Computed values

Compound, Space group, Functional, Arithmetic mean of the Voigt and Reuss shear moduli [GPa], VRH Young's modulus [GPa], C11 [GPa], C12 [GPa], C13 [GPa], C33 [GPa]
ErTaO4, I-4m2, MACE-MPA-0 (machine-learned potential), 49.20, 134.4, 310.4, 97.29, 124.2, 210.3